formula; symmetry; system; measured; method; remark; result
ottemannite ditin trisulfide; -; -; formation enthalpy = -263.6 kJ/mol (orthorhombic, 298 K); r2SCAN+rVV10; -; energy of formation -0.5 eV/atom
rhombohedral Al2AgLiNa4F12 (0001) surface; R3; -; -; r²SCAN; may be polar; surface energy 0.8 J/m2
monoclinic K4Cu3O5B; P21/m; -; -; r2SCAN+U; -; volume 18 Å³/atom
MgAl3; P4/mmm; spin-orbit: if heavy; -; r²SCAN; -; "logarithmic mean energy of the phonons that couple in r2SCAN, with any correction for spin-orbit coupling 24.4 meV; London penetration depth without defects in r2SCAN, with any correction for spin-orbit coupling 23 nm; coherence length without defects in r2SCAN, with any correction for spin-orbit coupling 2168 nm; product of λ and the phonons' mean square energy in r2SCAN, with any correction for spin-orbit coupling 321 meV²"
rhombohedral TiZr6N6H2; R3m; -; -; r²SCAN; -; "product of λ and the phonons' mean square energy in r2SCAN 574 meV²; logarithmic mean energy of the phonons that couple in r2SCAN 30.8 meV"
tetragonal trimagnesium dibismuthide (Mg3Bi2); I-42d; temperature: 600, bands: hse06, carriers: holes, doping: 19; -; r2SCAN's bands fitted to HSE06's (with spin-orbit coupling); -; band gap of the bands used, in HSE06 with spin-orbit coupling 0.36 eV
trigonal ZnCdSrSb2 (01-11) surface; P3m1; -; -; r²SCAN; -; surface energy 0.3 J/m2
monoclinic palladous chloride (PdCl2); P21/c; -; -; Meep, on r2SCAN with the gap of HSE06; -; "wire-grid extinction ratio at 193 nm 22.4 dB; wire-grid transmittance at 193 nm 31 %"